When Al2Ir3Mn2 (space group I4/mmm, no. 139) is calculated with r2SCAN, the largest atomic moment is 3.78 μB, the magnetisation is 0.00 T, the size of the spin polarisation at Fermi level is 0.00 % and the lead of parallel spins over the best other order is -366 meV per magnetic atom.